DFT results

Within HSE06 (VASP), chemisorbed oxygen on two monolayers of Pd on Pt(111) at +2.2% strain is found to have a O adsorption energy from 1/2 to 1 ML of 0.62 eV.